{"formula": "LaAu", "sg": "Pm-3m", "xc": "BEEF-vdW", "formation energy from the elements [eV per atom]": -0.79}
{"formula": "Sr2Hf2ZrO8", "sg": "C2/m", "case": "on the lattice of Ba2Hf2ZrO8", "xc": "HSE06 hybrid DFT", "computed bandgap energy [eV]": 5.60}